We ran RPBE//rev-vdW-DF2 on MoO3* on Mo(321) (1.11 nm² cell) (remark: not checked against measurements; at best metastable in rev-vdW-DF2; lies above a mixture of thinner and denser layers in rev-vdW-DF2) and found that its E_ads per adsorbate at 1.8 nm⁻² (average, negative = bound) is -5.50 eV and its E_ads per adsorbate at 2.7 nm⁻² (average, negative = bound) is -5.64 eV.
When 1,3-CHD/Ir(100) (1.86 nm² cell, chd: 1,3-cyclohexadiene) is calculated with rev-vdW-DF2 (remark: not checked against measurements; a forced packing, past saturation), the E_ads per adsorbate at 3.2 nm⁻² (average, negative = bound) is -2.20 eV and the E_ads per adsorbate at 4.3 nm⁻² (average, negative = bound) is -1.31 eV.
When NO* on Rh(100) (1.16 nm² cell) is calculated with optB88-vdW//rev-vdW-DF2 (remark: a forced packing, past saturation), the E_ads per adsorbate at 14.6 nm⁻² (average, negative = bound) is -2.03 eV.
When an adlayer of cod on Al/Cu-terminated η2-CuAl(001) (axes b < c < a) (1.48 nm² cell, cod: 1,5-cyclooctadiene) is calculated with optB88-vdW//rev-vdW-DF2 (remark: not checked against measurements; a forced packing, past saturation), the E_ads per adsorbate at 3.4 nm⁻² (average, negative = bound) is -1.06 eV and the E_ads per adsorbate at 4.1 nm⁻² (average, negative = bound) is -0.32 eV.